When NH2 adsorbate on the clean (100) surface of copper (associative (non-dissociative) adsorption at 0.99 nm⁻²) is calculated with r2SCAN+rVV10, the shortest bond from adsorbate N to surface Cu is 1.94 Å and the largest change in N-H bond length on adsorption is -0.011 Å.